DFT results

Formula, Space group, System, Method, Remark, Result
Nb6WPt, I4/mmm, "(100) surface, 11.4 Å film", DFT (r2SCAN), -, workfunction 4.40 eV
Sr3PdP4, Immm, -, DFT-PBEsol, -, V/N 23.7 Å³ per atom
rhombohedral SrB₂MnO₆, R3̄, "neutral Mn_Sr defect, 40-site supercell", evGW0@r²SCAN, -, calculated width of the largest electronic gap close to E_F 4.138 eV; calculated energy of the lowest unoccupied state relative to the highest occupied state 4.138 eV
rhombohedral SrBi₂HfO₆, R3, "As_Bi defect (site 2 of 2), sublattice concentration 1/6", hybrid DFT (HSE06), -, unit-cell parameter a 6.072 angstrom; unit-cell parameter c 16.09 angstrom; volume change per atom 8.046 %
orthorhombic VMo₂TaS₈, Pmm2, -, HSE06+D3(BJ), -, N(E) within ~0.4 eV of E_F 0.304 states/eV per atom
CrRh₂, -, "(010)-oriented film, thickness ≈ 14 Å, indexed as {10-10} in the underlying hexagonal cell, Ir substituted for the outermost Rh", WC, -, workfunction 5.55 eV
Sc3ZrO6, P21/m, -, hybrid DFT (HSE06), -, E_f -3.55 eV/atom
NbNiSn, F-43m, "(110) surface, 10.5 Å film", DFT (r2SCAN), -, N(E) within ~0.2 eV of E_F 0.447 states/eV per atom
CaB2SnO6, R-3, -, SevenNet-0 (machine-learned potential), -, E_f -2.46 eV/atom
K2UO4, I4/mmm, "(001) surface, 13.2 Å film", hybrid DFT (HSE06), -, ⟨d_NN⟩ 2.231 angstrom; vertical distance between the film's topmost and bottommost nuclei 10.45 angstrom; smallest interatomic separation 1.883 angstrom
orthorhombic Au₂SnBi, Pmmn, -, DFT-PBEsol, -, V/N 23.8 Å³ per atom
Sn3ZnO4, Amm2, "Cd substituting for Zn (site 1 of 2), 1 in 4", DFT (LDA), doubtful: it includes the strain energy of another functional's geometry, energy of substitution 0.50 eV
tetragonal CrRh, P4/mmm, "Pd_Rh defect, sublattice concentration 1/16", DFT (r2SCAN), -, N(E) within ~0.4 eV of E_F 0.972 states/eV per atom
(110)-oriented tetragonal Mg₂Y₃In surface, P4/mmm, 8.0 Å slab, hybrid DFT (HSE06), -, calculated E_gap 0.00 eV
TiRu3RhAl3, P4mm, "(110) surface, 10.6 Å film", hybrid DFT (HSE06), doubtful: it includes the strain energy of another functional's geometry, γ_surf 2.57 J/m2
cubic Ra₂LaOsO₆, Fm3̄m, -, r²SCAN+D3(BJ), not the ground state, calculated width of the largest electronic gap close to E_F 0.719 eV; calculated energy of the lowest unoccupied state relative to the highest occupied state 0.719 eV
trigonal HfZrSn, P31m, "Nb_Hf defect, sublattice concentration 1/9", SOGGA, -, energy of substitution 0.44 eV
tetragonal NiNbGe₂, P4/nmm, "neutral Niᵢ defect, 32-site supercell", DFT-PBEsol, -, spin polarization near the Fermi level -6.73 %; largest on-site spin moment 0.226 Bohr magnetons
VCr, Fd-3m, "(111) surface, 10.0 Å film", DFT (LDA), -, workfunction 4.14 eV
monoclinic Sn₂HgO₂Cl₂, C2/m, -, DFT-PBEsol, -, V/N 21.2 Å³ per atom
(100)-oriented tetragonal SrTe₂ surface, I4/mcm, 10.4 Å slab, r²SCAN+SOC, doubtful: it includes the strain energy of another functional's geometry, γ_surf 0.43 J/m2
monoclinic CaAl₂O₄, P2₁/m, "Br_O defect (site 3 of 4), sublattice concentration 1/16", SevenNet-0 (machine-learned potential), -, energy of substitution 6.07 eV
hexagonal Y₃Au₂Ag₃, P6̄2m, -, rev-vdW-DF2, doubtful: it includes the strain energy of another functional's geometry, E_f -0.58 eV/atom
tetragonal Sr₂Sb₂Te, I4/mmm, -, v2-sregTM, doubtful, N(E) within ~0.2 eV of E_F 0.101 states/eV per atom
ZrNbCo4, F-43m, "neutral Nb vacancy, 24-atom cell", DFT-PBEsol, -, N(E) within ~0.4 eV of E_F 1.387 states/eV per atom; spin polarization near the Fermi level -5.60 %; net spin magnetic moment per cell 2.235 Bohr magnetons; largest on-site spin moment 0.353 Bohr magnetons
rhombohedral Ti₂Hf₂MoC₅, R3̄m, -, r²SCAN+SOC, -, N(E) within ~0.4 eV of E_F 0.225 states/eV per atom
orthorhombic HfTa₂WSi₂, Fmm2, "neutral Hf_W defect, 36-site supercell", r²SCAN+SOC, -, N(E) within ~0.4 eV of E_F 0.513 states/eV per atom
antifluorite Mg₂C, -, "Co_Mg defect, sublattice concentration 1/32", DFT (r2SCAN), -, net spin magnetic moment per cell 3 Bohr magnetons; largest on-site spin moment 2.258 Bohr magnetons
tetragonal Cd₄STe₃, P4̄m2, "neutral V_Cd defect (next to 2 S and 2 Te), 32-site supercell", hybrid DFT (HSE06), -, calculated width of the largest electronic gap close to E_F 1.464 eV; calculated energy of the lowest unoccupied state relative to the highest occupied state 0.000 eV
(101)-oriented tetragonal Mn₅Fe₂Ni₃ surface, P4/mmm, 11.2 Å slab, DFT-PBEsol, -, γ_surf 2.65 J/m2
cubic Mo₁₂RhPb₃, Fm3̄, -, MACE-MPA-0 (machine-learned potential), -, V/N 16.7 Å³ per atom
trigonal Sr₆PdNi, P3̄1c, "Ag_Pd defect, sublattice concentration 1/4", DFT (r2SCAN), -, energy of substitution 1.00 eV